crystal, case, functional, remark, result
elementary step CC(O)CHCO* + * → OCCHCO* + C* on Ru(10-11), -, optB88-vdW//rev-vdW-DF2, not checked against measurements, energy of reaction with all species adsorbed separately -0.82 eV
bare Mo(110) surface, "reaction Mo(NMe2)4 → C8H23MoN4* + H* (by C-H scission; Mo(NMe2)4 = tetrakis(dimethylamido)molybdenum), in-plane cell area 1.12 nm²", rev-vdW-DF2//r2SCAN+rVV10, not checked against measurements; other bonds change too, "reaction energy from the separated reactants to the adsorbed products, with the surface annealed -5.12 eV"